First-principles data

r2SCAN+U predicts that the (311) surface of CdCo2O4 in Fd-3m (no spin) (remark: may be polar) has a γ_surf of 2.0 J/m^2.